Formula	Space group	Method	Remark	Heat of formation [eV per atom]
ordered Sn0.125Ge0.875	Pmm2, No. 25	PBEsol+D3(BJ)	-	0.03
Sc6YN7	R-3m, No. 166	DFT-PBEsol	-	-2.05
RhPt2Te6	C2/m	DFT (LDA)	doubtful: it includes the strain energy of another functional's geometry	-0.42
PbCaTi2O6	I-42m, No. 121	SevenNet-0 (machine-learned potential)	-	-2.74
TiWO5	I4mm, No. 107	DFT-PBE	doubtful: it includes the strain energy of another functional's geometry	-2.47
ReMoS4	P-6m2, No. 187	DFT (LDA)	doubtful: it includes the strain energy of another functional's geometry	-0.78
Y3ScO6	R-3	TPSS	doubtful: it includes the strain energy of another functional's geometry	-3.67
ScPb2NbO6	P4/mmm	DFT-PBEsol	-	-2.32